Crystal & Space group & System & Functional & Enthalpy of formation [eV/atom] & expt. \\
\hline
Cs2KCd3P3 & P63/mcm & - & r²SCAN & -0.45 & - \\
NbOCl2 & P2/c & - & r²SCAN & -2.08 & NbOCl2 (C2): formation enthalpy -185 kcal/mol, or -2.01 eV/atom \\
SnAgSe$_2$ & R-3m, #166 & - & r²SCAN & -0.34 & SnAgSe2 (Fm-3m): formation enthalpy -148 kJ/mol (298 K, EMF) \\
Hf$_3$In$_4$O$_{12}$ & R3, #146 & - & GGA-PBE & -2.41 & - \\
SnW$_5$Ta$_4$ & R-3m, #166 & - & r²SCAN & -0.02 & - \\
NiSrO$_2$ & Cmcm, #63 & no spin & r²SCAN+U & -2.01 & - \\
KBS$_2$ & R-3c, #167 & - & r²SCAN+rVV10 & -1.01 & - \\
BeZr$_3$Si$_3$ & Imm2, #44 & - & r²SCAN & -0.85 & - \\
CuS$_2$ & Pnnm, #58 & - & r²SCAN & -0.19 & - \\
Zn$_2$BaKSb$_4$ & P4mm, #99 & - & r²SCAN+rVV10 & -0.52 & - \\
HfLu$_2$O$_5$ & Cm, #8 & - & r²SCAN & -3.72 & - \\
Co$_4$MgLi$_3$O$_8$ & R-3m, #166 & - & r²SCAN+U & -1.79 & - \\
LiEuTe & Pnma & - & GGA-PBE & -1.04 & - \\
Bi$_2$EuO$_4$ & R-3m, #166 & - & r²SCAN+rVV10 & -1.89 & - \\
CoRbS$_2$ & Cmcm, #63 & - & r²SCAN & -0.78 & - \\
Ir$_3$Se$_5$Br & Cm, #8 & - & r²SCAN+rVV10 & -0.35 & - \\